Computed values

r2SCAN meta-GGA run on TiN (space group Fm-3m), I at an interstitial site (I(i)), most stable site, I takes a site of N and pushes that atom out, I next to 6 Ti and 13 N, host N displaced off the lattice sites finished: I Bader charge = -0.55 e, QTAIM atomic basin volume of I = 20.0 Å³
r2SCAN on r2SCAN+rVV10 geometries run on bare, unpassivated (0001) surface of the α polymorph of Al2O3, I atom (in I3Si; bonded to Si) of reacted SiI4 (split into I3Si (on Al and O) and I (on Al)), coverage 0.73 per nm² (remark: other products may be lower) finished: I Bader charge (ground state) = -0.50 e, Q_Bader of I (final state, incl. core-hole charge) = 0.14 e, change in adsorbate Bader electron population from the ground state to the core-hole state (overestimates electron transfer) = 0.16
r2SCAN on r2SCAN+rVV10 geometries run on Si(100)-(2×1), with one Cl on each dimer atom, I atom (bonded to Si of the surface) of reacted SiH2I2 (split into ClH2ISi (with Cl from the slab, with no bond to the surface) and I (on Si)), coverage 0.85 per nm² (remark: other products may be lower) finished: I Bader charge (ground state) = -0.47 e, Q_Bader of I (final state, incl. core-hole charge) = 0.10 e, change in adsorbate Bader electron population from the ground state to the core-hole state (overestimates electron transfer) = 0.37
r2SCAN on r2SCAN+rVV10 geometries run on bare Cu(111), I atom (in ISi; bonded to Si) of reacted SiI4 (split into ISi (on Cu) and 3 × I (on Cu)), coverage 1.14 per nm² (remark: other products may be lower) finished: I Bader charge (ground state) = -0.49 e
r2SCAN on r2SCAN+rVV10 geometries run on amorphous SiO2 with 4.1 OH groups/nm², I atom (in a molecule with no bond to the surface; bonded to C; accepting 2 H bonds from O) of intact adsorbed EtI, coverage 0.69 per nm² (remark: one small patch, and a learned potential made the glass; the surface is metastable, as it has a lower form) finished: I Bader charge (ground state) = -0.08 e, Q_Bader of I (final state, incl. core-hole charge) = 0.44 e, change in adsorbate Bader electron population from the ground state to the core-hole state (overestimates electron transfer) = 0.10
r2SCAN on r2SCAN+rVV10 geometries run on pristine p(2×2)-reconstructed Ge(100) with buckled dimers, I atom (in H2ISi; bonded to Si, and to Ge of the surface) of reacted SiH2I2 (split into H2ISi (on Ge) and I (on Ge)), coverage 0.78 per nm² (remark: other products may be lower) finished: I Bader charge (ground state) = -0.43 e, Q_Bader of I (final state, incl. core-hole charge) = 0.09 e, change in adsorbate Bader electron population from the ground state to the core-hole state (overestimates electron transfer) = 0.43
r2SCAN meta-GGA run on CuAl2 (space group I4/mcm), I migration by the interstitial mechanism, on the way I takes a site of Al and pushes that atom out, at the highest saddle for diffusion in three dimensions, I next to 4 Cu and 5 Al, host Al displaced off the lattice sites finished: I Bader charge = -0.80 e, QTAIM atomic basin volume of I = 27.4 Å³